Experiment gives MgBr2 (P-3m1) a band gap of 8.2 eV. Calculations on CdI2-type magnesium dibromide with GW (G₀W₀@PBE) yield a calculated band gap of 6.4 eV.